Computed values

optB88-vdW predicts that La₃Al₂Tl₂Sn₂ (space group No. 8) (remark: doubtful: it includes the strain energy of another functional's geometry) has a mixing energy relative to La₃Tl₄Sn₂ and La₃Al₄Sn₂ in the C2/m structure of 43.54 meV per atom.